HSE06 + transition-state theory with r2SCAN prefactors predicts that O vacancy in low-density a-InGaZnO4 (density 5.24 g/cm³) (mean over samples) (remark: a learned potential made the glass; not checked against measurements) has an activation energy of the defect's diffusivity (charge +2, 100 to 400 °C) of 1.68 eV.
HSE06 + transition-state theory with r2SCAN prefactors gives vacant O site in amorphous In–Ga–Zn oxide (In:Ga:Zn = 1:3:6) (simulation cell of 154 atoms, sample ID 6) (remark: a learned potential made the glass; not checked against measurements; corrected for the glass's own relaxation) an activation energy of the defect's diffusivity (charge +2, 100 to 400 °C) of 1.30 eV and a log10 of the diffusivity's Arrhenius prefactor in cm²/s (charge +2, 100 to 400 °C) of -3.5.